Calculated properties

An O atom (neighbours Ga at 1.84 Å (which has 4 O), Ga at 1.88 Å (5 O), In at 2.24 Å (5 O); 3.86 Å from the defect) at an O vacancy (charge +2; the missing O was bonded to 2 In and 1 Ga; nearest metals In at 2.1 Å, In at 2.7 Å, Ga at 3.0 Å, Ga at 3.1 Å and Ga at 3.2 Å) in amorphous indium gallium oxide with an atomic In:Ga ratio of 1:1 was studied in LAK on r2SCAN geometries (remark: such values missed their lab check; a learned potential made the glass; includes a lasting rearrangement of the glass), where its nuclear quadrupole coupling constant C_Q of ¹⁷O equals -3.51 MHz and its quadrupolar asymmetry parameter ηQ equals 0.54.
The band of the P-H stretch of PH2 bonded to Si (2 modes per cell) at the reacting site after the step PH3(g) → PH2* + H* (at the two atoms of one dimer (bare Si and bare Si)) on silicon (001) (clean, 2x1 reconstruction) (simulation cell of 2.4 nm²) was studied in r2SCAN+rVV10 (remark: not checked against measurements; this method's intensities are noisy on Si and Ge, and weak ones by twofold or more; the product may have lower forms), where its IR intensity per cell from the dynamic dipole normal to the surface equals 3.0 km/mol.
Ag in an interstitial position (Ag(i)) in 2H-WS2 in P63/mmc was studied in DD-RSH-CAM (remark: a lower state may be missing; a less sure level; may be too deep; less sure for a partly filled d or f shell; this method missed its lab check), where its donor level (1+/0) above Ev equals 1.38 eV and its donor level (1+/0) below Ec equals 0.23 eV.
Within one-shot HSE06 on r2SCAN+rVV10 orbitals and geometries, the 6-cation-layer unsupported (112) slab of anatase TiO2 (space group I41/amd) (after adsorption of 1 NH3 per 29 Å² on each of the two surfaces) (remark: not checked against measurements) is found to have a γ_surf (mean of both faces, relative to the crystal and free NH3 at 0 K) of 0.2 J/m^2 and a [E(slab + n NH3) − E(bare slab) − n E(NH3)]/n of -1.121 eV.
The reaction OH(surface) + HBr(g) → Br(surface) + H2O(g) on amorphous HfO2 with 6.7 OH per nm², after replacing 5.0 OH per nm² by Br (1.20 nm² cell) was studied in RPBE//r2SCAN+rVV10 (remark: not checked against measurements; a rebuilt layer, which a real surface needn't reach; one patch of a glass that a learned potential made), where its integral reaction energy at this coverage, averaged from zero coverage equals -0.20 eV and its avg. reaction energy, initial coverage 3.3 nm⁻², final coverage as stated equals 0.12 eV.
gaseous ReOBr⁺ (quartet, cation of: bromooxorhenium) was studied in ωB97X-D3(BJ), where its zero point energy (ZPE) equals 0.099 eV.
The etch step *CuCl + *Cl → CuCl2(g) (the Cu is an adatom, and takes Cl from the terrace) on Cu(100) with a terrace Cl coverage of 1.0 nm⁻² (cell area 1.01 nm²) was studied in r2SCAN+rVV10 (remark: the open-shell product is less sure), where its zero-point energy correction to the reaction energy, products separated equals -0.01 eV.
F2 on α-quartz SiO2(0001) with 9.7 geminal silanols per nm² (undissociated, 0.70 molecules/nm²) was studied in RPBE-D3//r2SCAN+rVV10 (remark: the same calculation in r2SCAN+rVV10 missed its lab check; at best metastable, as a reacted form is lower in r2SCAN+rVV10), where its adsorption energy, defined as E(adsorbate/surface) − E(surface) − E(free adsorbate) equals -0.06 eV.
the aqueous oxidation of the Si-Si bond of SiH(SiH3)2-SiH3 (a cluster model of silicon) by peracetic acid with HF (3 additional explicit water molecules, 1 M preassociated etchant, single-step oxidation) was studied in ωB97M-V/C-PCM//B3LYP-D4 (remark: this method missed its lab check), where its free energy of the pre-reaction complex with respect to the isolated reactants at 25 °C equals 33.4 kJ mol⁻¹, its Gibbs energy of the transition state relative to the separated reactants (2 Si-O bonds form, Si-Si breaks, O-O breaks and 2 H transfers, 25 °C) equals 123.5 kJ/mol and its ΔG of the product complex vs. separated reactants (25 °C) equals -454.6 kJ mol⁻¹.
Si on C's site near the interface of SiO2 on 4H-SiC(11-20) (2.0 Å into the 4H-SiC from interface 2, at a site bonded to 4 Si) was studied in HISS (remark: one site in one model; a metastable level in HSE06; includes a wider rearrangement of the stack; not converged with the cell's size; its depth differs with its charge; the same calculation in HSE06 missed its lab check), where its thermodynamic transition level ε(+2/+1) relative to the 4H-SiC valence band maximum equals 1.67 eV.
A pair made of a Si vacancy and C replacing Si (V(Si)–C(Si)) in beta-Si3N4 (charge -4, C1 symmetry, local vibrational mode: the 2nd highest of 2 found about its light atoms, in a phonon gap) was studied in r²SCAN (remark: its lab check passed, but had no case like this; the structure may be metastable in r2SCAN; further local modes may be missing; may lie within the host's longitudinal optical band), where its vibrational frequency in the harmonic approximation equals 759 cm-1.
A pair made of the O self-interstitial and H in an interstitial position (O(i)–H(i)) in hexagonal La2O3 (charge 0, spin 1/2, about Cs symmetry, nucleus: La with 7 O at 2.30 to 3.00 Å and 1 H at 2.70 Å, 2.54 Å from the atom with the most spin, mean of 2 alike) was studied in r2SCAN on HSE06 geometries (remark: this charge is never the stable one; the isotropic part lacks core polarization), where its ¹³⁹La isotropic hyperfine coupling constant equals -24.0 MHz and its axial component T of the ¹³⁹La A-tensor (A∥ = a_iso + 2T) equals -0.76 MHz.
Within r²SCAN, B interstitial in a-Ta50Si20N30 (initial guess: largest voids, structure relaxed, mean across sites) (remark: a learned potential made the glass) is found to have a Bader effective charge of B at the easiest hop's saddle, positive for electron loss of -0.86 e, a VB(B) at the TS of the lowest-Ea hop of 11.0 Å³, a μ(B) at the saddle point, lowest-barrier hop of 0.0 Bohr magnetons and a d_min(B–X), X = any atom, at the lowest-energy-barrier saddle point of 1.74 angstrom.
Within r²SCAN, CoSi2 in Fm-3m (fluorite-type structure, in biaxial tension in (110), equal strains in the plane, free along its normal) is found to have an initial biaxial modulus of 338 GPa.
gaseous FeH(CO)3 (name: tricarbonylhydridoiron) was studied in ωB97M-V//ωB97X-D3(BJ), where its Fe 3d weight in the hole orbital created by vertical ionization equals 88 %, its O 2p weight in the hole orbital created by vertical ionization equals 6 %, its C 2p weight in the hole orbital created by vertical ionization equals 6 % and its root-mean-square (RMS) radius of the orbital from which the electron is removed in vertical ionization equals 1.1 angstrom.
Within r2SCAN with a full core hole, an O atom (neighbours Ga at 1.86 Å (which has 4 O), Zn at 1.99 Å (4 O), In at 2.14 Å (6 O); 2.71 Å from the defect) at an O vacancy (charge 0; the missing O was bonded to 3 In and 1 Zn; nearest metals In at 1.5 Å, In at 2.0 Å, In at 2.4 Å, Zn at 2.5 Å and Zn at 3.1 Å) in amorphous InGaZnO4 (remark: such values missed their lab check; a learned potential made the glass) is found to have a ΔE_onset (O K-edge XAS, relative to the same atom without the defect) of -0.12 eV and a ΔE_centroid (O K-edge XAS, relative to the same atom without the defect) of -0.16 eV.
An O atom (neighbours In at 2.16 Å (which has 5 O), In at 2.17 Å (6 O), In at 2.28 Å (4 O), In at 2.59 Å (5 O); 3.4 Å from the defect) at an O vacancy (charge 0; the missing O was bonded to 2 In and 2 Ga; nearest metals In at 2.1 Å, In at 2.1 Å, Ga at 2.1 Å, Ga at 2.4 Å and In at 3.5 Å) in amorphous In-Ga-Zn oxide (In:Ga:Zn = 3:2:1) was studied in r²SCAN (remark: such values missed their lab check; a learned potential made the glass), where its nuclear quadrupole coupling constant C_Q of ¹⁷O equals 3.84 MHz and its quadrupolar asymmetry parameter ηQ equals 0.32.
the gas-phase dissociative ionization e⁻ + c-C4H6F2 → C4H6F (SMILES F[C]1CCC1) + F⁺ + 2 e⁻ (parent molecule: 1,1-difluorocyclobutane) was studied in PBE0-D3(BJ)//ωB97X-D3(BJ), where its thermodynamic threshold (T = 0 K) equals 22.50 eV.
Within transition-state theory on PBE0-D3(BJ) with Lindemann falloff, the gas-phase reaction Al(C2H5)3 → AlH(C2H5)2 + C2H4 (remark: the same calculation in ωB97M-V missed its lab check on main-group rates; the saddle lies below the separated products) is found to have a log10 of the rate constant in s⁻¹ at 300 °C in 100 Pa of N2 of 1.6.
Zn-Si co-doped wurtzite AlN with 8.33% Zn and 8.33% Si on the cation sites ((0001) thin film, -3% epitaxial strain, one Al40Zn4Si4N48 SQS supercell, lowest unconstrained path found for ferroelectric switching of 48 f.u.) was studied in r2SCAN+rVV10, where its V/N_cation at the transition state equals 20.29 Å³, its lattice parameter ratio c/a of the transition-state structure equals 1.723 and its theoretical band gap Eg (at the transition state) equals 3.7 eV.
Within B2GP-PLYP-D3(BJ)//ωB97X-D3(BJ), the gas-phase dipolar dissociation e⁻ + MnCl(CO) → MnCl⁻ + CO⁺ + e⁻ (remark: not checked against measurements; spin-contaminated) is found to have a thermodynamic threshold (T = 0 K) of 12.96 eV.
Bis(tert-butylimido)bis(dimethylamido)molybdenum adsorbed on amorphous Al2O3 with 7.2 OH per 100 Å² of surface (supercell area 2.22 nm², p_gas = 10 Pa) was studied in transition-state theory on ωB97M-V//r2SCAN+rVV10 (remark: not checked against measurements; includes a surface proton's move; one patch of a glass that a learned potential made; the slab has a lower form), where its log10 of the fractional coverage of physisorbed or chemisorbed intact molecules in equilibrium with the gas at 250 °C, not counting reactions equals -3.9.
Within r2SCAN on HSE06 geometries, N on O's site in HfSiO4 in I41/amd (charge +2, spin 1/2, about C1 symmetry, nucleus: O with 1 N at 1.41 Å, 1 Si at 1.77 Å and 2 Hf at 2.46 to 2.49 Å, 1.41 Å from the atom with the most spin) (remark: a lower, rearranged state exists; in a test radical the isotropic part was over 25% off the all-electron value) is found to have a ¹⁷O Fermi contact term of -24.2 MHz and an axial component of the ¹⁷O hyperfine tensor, (A∥ − A_iso)/2 of -13.4 MHz.
an extra Ru atom in borosilicate glass with four B to 15 Si (charge q = +1, average of all cells) was studied in HSE06 on r2SCAN geometries (remark: not checked against measurements; the glass is a bond-switching model), where its effective migration barrier over 10 Å, measured from the lowest site equals 0.34 eV.
B in an interstitial position (B(i)) in wurtzite AlN (+3 charge state, 1 × 10²⁰ defects per cm³, at 300 K within the relaxation time approximation, excluding scattering by free carriers) was studied in PBEsol (partly with r2SCAN force constants) + T-matrix and Boltzmann transport (remark: the same calculation in r2SCAN missed its lab check on dopants that give free carriers; the defect's scattering is probably a little low; from a small supercell, whose images affect the defect strongly), where its ν at 50% cumulative κL equals 2.8 THz and its cutoff phonon mean free path for 50% accumulation of κ_lat equals 650 nm.
the reactant complex of the gas-phase reaction MoH2Cp2 + HOSiH2OSiH2OH → MoH(OSiH2OSiH2OH)Cp2 + H2 (singlet; path: proton relay through the neighboring OH; second reactant: a molecular model of a pair of neighbouring silanols; surface modeled: silica) was studied in ωB97X-D3(BJ), where its S − S(separated reactants) at 298 K and 1 bar equals -185.4 J/(mol K) and its Hirshfeld partial charge summed over the first reactant's atoms equals 0.20 e.
Within rev-vdW-DF2, AlH(N(CH3)2)2 adsorbed on Al-terminated RuAl(100) is found to have a ΔE_ZPE upon adsorption of 0.07 eV, a Bader charge on the adsorbate (net) of -0.53 e, a ΔΦ upon adsorption (1 adsorbate per 1.07 nm²) of -0.63 eV and a harmonic ν_max of the adsorbate of 3009 cm-1.
A Ga atom (bonded to 4 O; 2.91 Å from the defect) at interstitial H (charge +1; as a hydroxyl; nearest metals In at 2.5 Å, Zn at 2.5 Å, Zn at 2.5 Å, Ga at 2.9 Å and In at 3.2 Å) in amorphous multicomponent oxide with In, Ga and Zn cations in a mole ratio of 1:1:2 was studied in r²SCAN (remark: such values missed their lab check; a learned potential made the glass), where its ⁷¹Ga quadrupole coupling C_Q (eQV_zz/h) equals -13.0 MHz and its quadrupolar asymmetry parameter ηQ equals 0.04.
an isolated pair of neutral Ti and Mn atoms (lowest electronic state found, relative to the separate atoms) was studied in scalar-relativistic r2SCAN (remark: not checked against measurements), where its interatomic potential at 0.5 Å equals 1026.8 eV, its interatomic potential at 0.6 Å equals 527.6 eV and its interatomic potential at 0.7 Å equals 278.6 eV.
Within optB86b-vdW, a bilayer of α-In2Se3 (fourfold side down) on α-In2Se3 (fourfold side up) in AcBbA AbBcA stacking (+1% equibiaxial strain, bottom-up stacking notation, uppercase anions) (remark: not checked against measurements; a layer's own planes slip at some shifts, so it may keep its form only by symmetry; sensitive to the choice of valence shells) is found to have an energy referenced to the AcBbA BcCaB stacking sequence of 102.77 meV per unit cell and a van der Waals gap (distance between facing atomic planes) of 3.806 angstrom.
gaseous ZnCl(NiPr2) (name: chloro(diisopropylamido)zinc) was studied in ωB97M-V//ωB97X-D3(BJ) (remark: not checked against measurements), where its IE_v equals 7.77 eV, its AIE equals 7.53 eV, its adiabatic electron affinity equals 0.39 eV and its vertical detachment energy (VDE) of the anion equals 1.64 eV.
a rutile-based superlattice of TiO2 and GeO2 layered parallel to the (100) plane (1 and 1 cation planes in turn, stress-free, space group Cmmm) was studied in DFT-LDA (remark: not checked against measurements), where its theoretical band gap Eg equals 1.2 eV.